DFT results

- Pd4PtFe5 [P4/mmm, No. 123], (101) slab, 10.6 Å film: r2SCAN meta-GGA average nearest-neighbor distance 2.553 Å, z_max − z_min of the slab's atomic positions 10.12 Å, minimum nearest-neighbour distance 2.409 Å
- Al18Ni3TiTa2 [C2, No. 5]: TM N(E) within ~0.4 eV of EF 0.369 states/eV per atom
- OsPbO3 [I41/amd, No. 141], Vac_Os^0, 40-atom cell, from the pure elements: HSE06 hybrid DFT (remark: doubtful: it includes the strain energy of another functional's geometry) formation energy E_f 2.4 eV
- Ba3NF3 [P21/m, No. 11], (010) slab, 8.0 Å film: HISS calculated VBM–CBM gap 1.7 eV
- Sc5AsTe5 [C2/m, No. 12], Te_Sc^0 (site 1 of 3), 33-atom cell, from the pure elements: DFT-LDA (remark: doubtful: it includes the strain energy of another functional's geometry) formation energy E_f 3.1 eV
- Ti2Sn [P63/mmc], Y substituting for Sn, 1 in 12: r2SCAN+SOC (remark: doubtful: it includes the strain energy of another functional's geometry) ΔE_sub 2.8 eV
- Zn2Pb3S2Te3 [Cm, No. 8], Pb_Te^0 (site 3 of 3), 30-atom cell, from the pure elements: vdW-DF-cx (remark: doubtful: it includes the strain energy of another functional's geometry) formation energy E_f 1.6 eV
- SrBaSbI [R3m, No. 160]: SevenNet-0 (machine-learned potential) incompressibility 31 GPa